DFT results

BEEF-vdW, on RPBE's structures run on Ti2P3(0001) surface [#194], slab: large finished: adsorption energy of CO by BEEF-vdW = -0.22 eV
BEEF-vdW, on RPBE's structures run on ZrTaC2 [R-3m], (10-14) surface finished: adsorption energy of CO by BEEF-vdW = -0.65 eV